the reaction H2* → 2 H* on Rh(111) precovered with 7.9 H per nm², 1.01 nm² cell | harmonic transition-state theory on rev-vdW-DF2 (remark: this method missed its lab check on clean surfaces' barriers) | log10 of the reverse rate coefficient in s⁻¹ per surface site at 300 °C, for unit coverages of the reacting species 8.7 | log10 of the reactive sticking probability at 300 °C, assuming no blocking by the layer 0.0
surface decomposition of SiI2* to SiI* + I* on the Si termination of NbSi2(10-12) | harmonic transition-state theory on RPBE//rev-vdW-DF2 (remark: a pose with a barely broken bond is lower) | log10 of the reverse rate coefficient in s⁻¹ per surface site at 300 °C, for unit coverages of the reacting species 4.2
reaction H2* → 2 H* on Ru(0001) precovered with 0.6 cymene per nm², 1.59 nm² cell, cymene: p-cymene | harmonic transition-state theory on optB88-vdW//rev-vdW-DF2 (remark: the same calculation in rev-vdW-DF2 missed its lab check on clean surfaces' barriers) | log10 of the reverse rate coefficient in s⁻¹ per surface site at 300 °C, for unit coverages of the reacting species 8.2 | log10 of the reactive sticking probability at 300 °C, assuming no blocking by the layer 0.0
elementary step Si2H6_ad → 2 SiH3_ad on Si-terminated TaSi2(10-12) | harmonic transition-state theory on optB88-vdW//rev-vdW-DF2 (remark: the same calculation in rev-vdW-DF2 missed its lab check on barriers; it probably has a faster way to split; no saddle, as the path falls straight to the products) | log10 of the reverse rate coefficient in s⁻¹ per surface site at 300 °C, for unit coverages of the reacting species 5.0 | log10 of the reactive sticking coefficient at 300 °C 0.0
dissociation of SiH2F2* into SiH2F* and F* on Si-terminated hexagonal MoSi2(10-11) | harmonic transition-state theory on rev-vdW-DF2 (remark: this method missed its lab check on barriers; the surface itself rearranges; a pose with a barely broken bond is lower) | log10 of the reverse rate coefficient in s⁻¹ per surface site at 300 °C, for unit coverages of the reacting species 2.8
the reaction IrF6* + AlCl3* → IrF5* + AlCl3F* on Al/Ir-terminated IrAl(110) | harmonic transition-state theory on optB88-vdW//rev-vdW-DF2 (remark: the same calculation in rev-vdW-DF2 missed its lab check on barriers; only an estimate, as no saddle converged) | log10 of the reverse rate coefficient in s⁻¹ per surface site at 300 °C, for unit coverages of the reacting species -14.7
the reaction Si3H8* + Br* → SiH3SiH2SiH2* + HBr* on Si-terminated Mo5Si3(110) | harmonic transition-state theory on RPBE//rev-vdW-DF2 (remark: a bond is so stretched that an adsorbate may be little more than its pieces; only an estimate, as no saddle converged; a reactant or product has no intact minimum) | log10 of the reverse rate coefficient in s⁻¹ per surface site at 300 °C, for unit coverages of the reacting species 13.1
the reaction Ti(C2H4)(CH3)Cl2* → Ti(CH3)Cl2* + C2H4* on Al-terminated Al3Ti(110) | harmonic transition-state theory on r2SCAN+rVV10//rev-vdW-DF2 (remark: the same calculation in rev-vdW-DF2 missed its lab check on barriers; may include the slab's own magnetism) | log10 of the reverse rate coefficient in s⁻¹ per surface site at 300 °C, for unit coverages of the reacting species 10.9
reaction H2O* + O* → 2 OH* on Mo/N-terminated β-Mo2N(001) | harmonic transition-state theory on r2SCAN+rVV10//rev-vdW-DF2 (remark: the same calculation in rev-vdW-DF2 missed its lab check on barriers; a lower minimum than the products' lies just after the saddle; no saddle, as the path falls straight to the products) | log10 of the reverse rate coefficient in s⁻¹ per surface site at 300 °C, for unit coverages of the reacting species 10.8
elementary step NH3* + O* → NH2* + OH* on Co(0001) | harmonic transition-state theory on rev-vdW-DF2 (remark: this method missed its lab check on barriers) | log10 of the reverse rate coefficient in s⁻¹ per surface site at 300 °C, for unit coverages of the reacting species 7.6
the reaction Al(CH3CH(CH2)CH3)3Cl* + RhCl2* → Al(CH3CH(CH2)CH3)2Cl* + Rh(CH3CH(CH2)CH3)Cl2* on Al/Rh-terminated RhAl(110) | harmonic transition-state theory on RPBE//rev-vdW-DF2 (remark: an adsorbate has partly split; a much lower path may exist; further bonds break past the saddle) | log10 of the reverse rate coefficient in s⁻¹ per surface site at 300 °C, for unit coverages of the reacting species -3.9
reaction TiCpCl2* + AlH(CH3)2Cl* → Ti(CH3)CpCl2* + AlH(CH3)Cl* on Al-terminated γ-TiAl(110) | harmonic transition-state theory on optB88-vdW//rev-vdW-DF2 (remark: the same calculation in rev-vdW-DF2 missed its lab check on barriers; the barrier may be far too high, as the path may not begin at the reactant's lowest pose; only an estimate, as no saddle converged; further bonds break past the saddle) | log10 of the reverse rate coefficient in s⁻¹ per surface site at 300 °C, for unit coverages of the reacting species 4.8
the reaction MoO2Br2* + AlH3* → AlH3Br* + MoO2Br* on Mo(110) | harmonic transition-state theory on optB88-vdW//rev-vdW-DF2 (remark: the same calculation in rev-vdW-DF2 missed its lab check on barriers; a bond is so stretched that an adsorbate may be little more than its pieces; the path may rise further; only an estimate, as no saddle converged) | log10 of the reverse rate coefficient in s⁻¹ per surface site at 300 °C, for unit coverages of the reacting species 5.6
CH3C(CH)CH3* → CH3C(C)CH3* + H* on Al/Co-terminated CoAl(110) | harmonic transition-state theory on RPBE//rev-vdW-DF2 | log10 of the reverse rate coefficient in s⁻¹ per surface site at 300 °C, for unit coverages of the reacting species 5.2
breakdown of Al(CH3)3I already adsorbed on Al/Sc-terminated Al3Sc(111) into Al(CH3)2I* and CH3* | harmonic transition-state theory on rev-vdW-DF2 (remark: this method missed its lab check on barriers; no saddle, as the path falls straight to the products) | log10 of the reverse rate coefficient in s⁻¹ per surface site at 300 °C, for unit coverages of the reacting species 5.5
reaction Ru(CH3C(O)CC(CH3)O)(acac)(CO)2* → Ru(acac)(CO)2* + CH3C(O)CC(CH3)O* on Al-terminated RuAl(100), acac: acetylacetonate | harmonic transition-state theory on RPBE//rev-vdW-DF2 (remark: the barrier may be too low, as DFT didn't follow the whole path) | log10 of the reverse rate coefficient in s⁻¹ per surface site at 300 °C, for unit coverages of the reacting species -2.1
the reaction CH3CHCH2* → CH2CHCH2* + H* on Al/Ni-terminated NiAl(110) | harmonic transition-state theory on RPBE//rev-vdW-DF2 | log10 of the reverse rate coefficient in s⁻¹ per surface site at 300 °C, for unit coverages of the reacting species 7.0 | log10 of the reactive sticking coefficient at 300 °C -16.1
surface reaction NH3* + O* ⟶ NH2* + OH* on the Co/Si-terminated CoSi(100) slab | harmonic transition-state theory on rev-vdW-DF2 (remark: this method missed its lab check on barriers) | log10 of the reverse rate coefficient in s⁻¹ per surface site at 300 °C, for unit coverages of the reacting species 5.4
H2O2* → 2 OH* on W(110) | harmonic transition-state theory on rev-vdW-DF2 (remark: this method missed its lab check on barriers; no saddle, as the path falls straight to the products; a reactant or product has no intact minimum) | log10 of the reverse rate coefficient in s⁻¹ per surface site at 300 °C, for unit coverages of the reacting species -18.0
SiF2I(ads) → SiF2(ads) + I(ads) on Ni-terminated δ-Ni2Si(100) (axes b < a < c) | harmonic transition-state theory on r2SCAN+rVV10//rev-vdW-DF2 (remark: the same calculation in rev-vdW-DF2 missed its lab check on barriers) | log10 of the reverse rate coefficient in s⁻¹ per surface site at 300 °C, for unit coverages of the reacting species 8.7
bond scission in SiCl3I* yielding SiCl2I* + Cl* on Si-terminated HfSi(210) (axes chosen so that b < c < a) | harmonic transition-state theory on r2SCAN+rVV10//rev-vdW-DF2 (remark: the same calculation in rev-vdW-DF2 missed its lab check on barriers; it probably has a faster way to split; no saddle was found on the path) | log10 of the reverse rate coefficient in s⁻¹ per surface site at 300 °C, for unit coverages of the reacting species 3.2 | log10 of the reactive sticking coefficient at 300 °C 0.0
reaction SiCl2N(C(CH3)(NCH3))(CH3)* → SiClN(C(CH3)(NCH3))(CH3)* + Cl* on Sc/Si-terminated ScSi(010) (axes c < a < b) | harmonic transition-state theory on optB88-vdW//rev-vdW-DF2 (remark: the same calculation in rev-vdW-DF2 missed its lab check on barriers; the program warned about an electronic state) | log10 of the reverse rate coefficient in s⁻¹ per surface site at 300 °C, for unit coverages of the reacting species 1.2
decomposition of surface-bound SiH2F2 to surface-bound SiH2F and fluorine adatom on Ir(211) | harmonic transition-state theory on rev-vdW-DF2 (remark: this method missed its lab check on barriers; a pose with a barely broken bond is lower; it probably has a faster way to split) | log10 of the reverse rate coefficient in s⁻¹ per surface site at 300 °C, for unit coverages of the reacting species 6.0
the reaction cyclo[CCHCHCHCH]* → CHCHCHCHC* on Ni/Si-terminated NiSi(010) (axes b < a < c) | harmonic transition-state theory on r2SCAN+rVV10//rev-vdW-DF2 (remark: the same calculation in rev-vdW-DF2 missed its lab check on barriers; the surface itself rearranges) | log10 of the reverse rate coefficient in s⁻¹ at 300 °C -2.8